According to r2SCAN meta-GGA, SrGa2O4 in P2_1/c, No. 14 has an incompressibility of 83 GPa.
According to r2SCAN meta-GGA, Y3ZrP4 in Cmmm, No. 65 has an incompressibility of 103 GPa.
At the r2SCAN meta-GGA level, Ti2Pd2InGa in P-6m2, No. 187 shows an incompressibility of 138 GPa.
At the r2SCAN meta-GGA level, Mg6Al7 in R-3m, No. 166 shows an incompressibility of 61 GPa.
According to r²SCAN+U, GaAlCr2O6 in R3, No. 146 has an incompressibility of 238 GPa.
At the r2SCAN meta-GGA level, CrB-type HfPt shows an incompressibility of 190 GPa.
According to r2SCAN meta-GGA, ZrTa3N6 in P2_1/m, No. 11 has an incompressibility of 295 GPa.
At the r2SCAN meta-GGA level, La3Al2 in Immm, No. 71 shows an incompressibility of 47 GPa.
At the r2SCAN meta-GGA level, Sr2HfO4 in P4_2/ncm, No. 138 shows an incompressibility of 129 GPa.
At the r2SCAN meta-GGA level, SrCu2GaAl2 in Cmcm shows an incompressibility of 78 GPa.
At the r2SCAN meta-GGA level, V4MnSi3 in I4/mcm, No. 140 shows an incompressibility of 188 GPa.
According to r2SCAN meta-GGA, Co2Te3 in R-3c has an incompressibility of 74 GPa.
At the r2SCAN meta-GGA level, CaB2O4 in Pbcn, No. 60 shows an incompressibility of 84 GPa.
According to r²SCAN+U, Na9U3Si4O20F2 in P2/m, No. 10 has an incompressibility of 71 GPa.
According to r2SCAN meta-GGA, Mg3AgAu2 in P-3m1, No. 164 has an incompressibility of 84 GPa.
At the r2SCAN meta-GGA level, ThRuH6 in R-3m, No. 166 shows an incompressibility of 105 GPa.
At the r2SCAN meta-GGA level, CaAgGaF6 in P-31c, No. 163 shows an incompressibility of 49 GPa.
According to r2SCAN meta-GGA, Mg2CrRh9 in P4/mmm, No. 123 has an incompressibility of 208 GPa.
At the r2SCAN meta-GGA level, VCo8 in I4/mmm, No. 139 shows an incompressibility of 198 GPa.
At the r2SCAN meta-GGA level, Y3BiO6 in R-3, No. 148 shows an incompressibility of 141 GPa.
According to r2SCAN meta-GGA, Ni5ZnSb in P4/mmm, No. 123 has an incompressibility of 163 GPa.
At the r2SCAN meta-GGA level, Sc4C2AsS in P-6m2 shows an incompressibility of 126 GPa.
According to r2SCAN meta-GGA, SrZrF6 in Fm-3m, No. 225 has an incompressibility of 51 GPa.
At the r2SCAN meta-GGA level, DyPtGa in Pnma, No. 62 shows an incompressibility of 125 GPa.
According to r2SCAN meta-GGA, Ti6Sn2N in P-3m1, No. 164 has an incompressibility of 131 GPa.
At the r²SCAN+rVV10 level, haydeeite (Cu3Mg(OH)6Cl2) shows an incompressibility of 52 GPa.
According to r²SCAN+rVV10, YAlSe3 in Pm has an incompressibility of 24 GPa.
At the r2SCAN meta-GGA level, LaPdAuZn in R3m, No. 160 shows an incompressibility of 88 GPa.
According to r2SCAN meta-GGA, MgB7 in Imma, No. 74 has an incompressibility of 190 GPa.
According to r2SCAN meta-GGA, SrLaPd4Sn2 in P-6m2, No. 187 has an incompressibility of 65 GPa.
According to r2SCAN meta-GGA, MgIr2Zn6 in R-3m, No. 166 has an incompressibility of 148 GPa.
According to r2SCAN meta-GGA, HfTiNi2Cu2Ga2 in P-4m2, No. 115 has an incompressibility of 166 GPa.